Within G0W0@r2SCAN, orthorhombic palladium(II) iodate [Pbca, orthorhombic] (lattice parameters and atomic positions from r2SCAN+rVV10) is found to have a calculated lowest direct bandgap of 2.91 eV.